Q: What does rev-vdW-DF2 give for MgAl2SnO6 [P-3m1]?
A: The stiffness matrix element C44 is 43.85 GPa and the ν_VRH is 0.227.

Task: estimate the ωB97X result for TaHfScO6 [P-31c] ((0001) biaxial strain, ε = -1.5%).
Answer: computed band gap Eg 10.42 eV

Task: estimate the PBEsol+U+SOC result for UYO4 [P4/mmm] ((001) biaxial strain, ε = +0.8%).
Answer: maximum spin magnetic moment on a single atom 0.928 μ_B and maximum magnitude of the site-projected orbital moment 1.414 μ_B

Task: estimate the DFT-PBEsol result for CsHgCl3 [Pm-3m] (on the lattice of CsPbCl3) (remark: doubtful: a control may not isolate what it is meant to, or may not be quite as described).
Answer: stiffness matrix element C44 7.68 GPa